| Compound | Symmetry | Case | Functional | Remark | Result |
|---|---|---|---|---|---|
| 2H-germanium | - | [11̄00]–[0001] shear strain: +4.5% | GGA-PBE | - | E_strain 5.417 meV per atom; shear stress 1.611 GPa |
| wurtzite lithium fluoride | - | +1% biaxial strain parallel to (0001) | GGA-PBEsol | - | E_strain 0.270 meV per atom; mean in-plane stress (negative in compression) 0.630 GPa |
| SnGe₃ | Cm | [001]–[100] shear strain: +4.5% | GFN1-xTB (tight binding) | - | E_strain 3.925 meV per atom; shear stress 1.044 GPa |
| PbSnSeTe | R3m | -2.4% biaxial strain in the (0001) plane | DFT-LDA | - | E_strain 8.331 meV per atom; mean in-plane stress (negative in compression) -1.988 GPa |
| Ruddlesden–Popper Ir₂Sr₃O₇ | Ccce | uniaxially strained by +1% along [100] | r²SCAN | - | E_strain 0.450 meV per atom; longitudinal stress in uniaxial tension (+) or compression (−) 1.179 GPa |
| CuZr₃ | Pm3̄m | uniaxially strained by -0.5% along [111] | MEAM (force field) | - | E_strain 0.224 meV per atom; longitudinal stress in uniaxial tension (+) or compression (−) -0.711 GPa |
| Ti₂LuScO₆ | P3̄m1 | +2.4% biaxial strain parallel to (101̄0) | GGA-PBE | doubtful | E_strain 11.17 meV per atom |
| Ga₂TeSe | P6̄m2 | uniaxial strain ∥ [11̄00]: +1.6%, transverse dimensions constant | PBE+D3(BJ) | - | E_strain 1.526 meV per atom; longitudinal stress in uniaxial tension (+) or compression (−) 1.211 GPa |
| Sc₂GeSiO₇ | Cm | [010]–[001] shear strain: +1.5% | GGA-PBE | - | E_strain 0.644 meV per atom; shear stress 1.110 GPa |
| NbVO₄ | Pmmm | +1.5% biaxial strain parallel to (001) | SevenNet-l3i5 (machine-learned potential) | - | E_strain 6.450 meV per atom; mean in-plane stress (negative in compression) 5.776 GPa |
| D022 Ni₃V | - | uniaxially strained by +0.5% along [001] | PET-OMat-S (machine-learned potential) | - | E_strain 0.169 meV per atom; longitudinal stress in uniaxial tension (+) or compression (−) 0.935 GPa |
| Sn₅S₃Se₇ | Cm | +2.4% biaxial strain parallel to (010) | PET-OMat-S+D3(BJ) (machine-learned potential) | - | E_strain 6.345 meV per atom; mean in-plane stress (negative in compression) 1.648 GPa |